First-principles data

a-GaZnO (Ga:Zn = 2:1), H atom (neighbours Ga at 1.69 Å (which has 2 O), Zn at 1.83 Å (4 O); nearest O at 2.58 and 2.77 Å) at an O vacancy holding one H (charge 0; as H on metal; the missing O was bonded to 2 Ga and 1 Zn; nearest metals Zn at 1.7 Å, Ga at 2.1 Å, Ga at 2.5 Å, Ga at 3.0 Å and Ga at 3.2 Å)
functional: HSE06 on r2SCAN geometries
remark: a learned potential made the glass; it may ionize in a larger cell; this form is never the stable one in HSE06
N_s↑ − N_s↓ in the atom's PAW sphere: 0.026 electrons

amorphous InGaZnO4 of low density (5.53 g/cm³), In atom (neighbours O at 2.06, 2.11, 2.19 and 2.28 Å; H at 1.80 Å; nearest metal Ga at 3.23 Å; 1.8 Å from the defect) at an O vacancy holding one H (charge 0; as H on metal; the missing O was bonded to 4 In; nearest metals In at 2.2 Å, In at 2.3 Å, In at 2.6 Å, In at 2.7 Å and Ga at 3.6 Å)
functional: LAK on r2SCAN geometries
remark: a learned potential made the glass; this form is never the stable one in HSE06
N_s↑ − N_s↓ in the atom's PAW sphere: 0.010 electrons
l = 1 projected spin population in the atom's PAW augmentation sphere: 0.011 electrons
d-projected spin population within the atomic PAW sphere: 0.001 electrons